Calculated properties

[rev-vdW-DF2] reaction iPr-dad* → 2 CH3CH(CH3)NCH* on Ni(111), iPr-dad: 1,4-diisopropyl-1,4-diazabutadiene (remark: not checked against measurements): reaction energy relative to isolated adsorbed species, without coadsorbate interactions = -0.11 eV
[ωB97X-D3(BJ)] gaseous CI3⁻, singlet, anion of: triiodomethyl radical: center–ligand internuclear distance R(C–I) = 2.206 Å, I–C–I angle = 104 degrees
[binary-encounter-Bethe (BEB) theory on Hartree-Fock orbitals with an ωB97M-V threshold] gaseous IrMe2, name: dimethyliridium (remark: not checked against measurements; Hartree-Fock's electronic state may differ from DFT's): electron-impact ionization rate constant (Maxwellian EEDF, T_e = 2 eV) = 5.1e-16 m³/s, electron-impact ionization rate constant (Maxwellian EEDF, T_e = 3 eV) = 3.5e-15 m³/s, electron-impact ionization rate constant (Maxwellian EEDF, T_e = 5 eV) = 2e-14 m³/s, electron-impact ionization rate constant (Maxwellian EEDF, T_e = 10 eV) = 9.7e-14 m³/s
[r2SCAN ΔSCF on r2SCAN+rVV10 geometries] amorphous SiO2 surface at a coverage of 4.1 Si-CH3 groups per nm², O atom (in O2; bonded to O, and to Si of the surface) of reacted O2 (turned into CH3O2 (with CH3 from the slab, on Si)), surface concentration Γ = 0.69 nm⁻² (remark: its lab check passed, but had no case like this; one small patch, and a learned potential made the glass; other products may be lower): O 1s binding energy (referenced to the vacuum level of the adsorbate-free surface, calibrated to one measured line) = 538.29 eV, ΔE_B(O 1s) relative to the substrate line = 0.96 eV, initial-state contribution to the O 1s core-level shift relative to the substrate peak = 1.10 eV, ΔBE_final(O 1s) vs. substrate peak = -0.14 eV
[transition-state theory on r2SCAN+rVV10] amorphous Ta2O5 with 4.7 OH per nm², reaction [C2H5O]* + MoO2Cl2 → Cl* + [C2H5O]MoO2Cl at a full inhibitor layer of ethanol (bound by EtOH + OH* → C2H5O* + H2O; 4.7 per nm²), less one molecule per cell,, 1.27 nm² cell, gas at 10 Pa (remark: not checked against measurements; no saddle was found; one patch of a glass that a learned potential made; the products lie above the transition state; the slab has a lower form; with estimated vibrations): decadic logarithm of the reaction probability per incident molecule at 400 °C = -0.4
[r2SCAN+rVV10//rev-vdW-DF2] the reaction NH3* + Cl* → NH2* + HCl* on Mo/Si-terminated tetragonal MoSi2(110) (remark: the same calculation in rev-vdW-DF2 missed its lab check): reaction barrier referenced to the separately adsorbed reactants = 1.55 eV
[r2SCAN+rVV10 with HSE06 band edges] cadmoselite (cadmium selenide), Cl in an interstitial position, Δμ_i = 0 for all elements, relative to the elemental phases (remark: a lower state may be missing; not checked against measurements): defect formation energy at mid-gap = 0.32 eV, most stable charge state with the Fermi level at midgap = -1 e
[harmonic transition-state theory on RPBE//rev-vdW-DF2] step in which surface-bound Al(N(CH3)2)2 and RhCl3 react to leave Al(N(CH3)2)2Cl and RhCl2 bound to the (110) face of RhAl terminated by aluminum and rhodium (remark: the path may rise further; only an estimate, as no saddle converged): log10 of the forward rate coefficient in s⁻¹ per surface site at 200 °C, for unit coverages of the reactants = 11.4, log10 of the forward rate coefficient in s⁻¹ per surface site at 300 °C, for unit coverages of the reactants = 11.7, log10 of the forward rate coefficient in s⁻¹ per surface site at 400 °C, for unit coverages of the reactants = 11.9, log10 of the reverse rate coefficient in s⁻¹ per surface site at 300 °C, for unit coverages of the reacting species = 2.2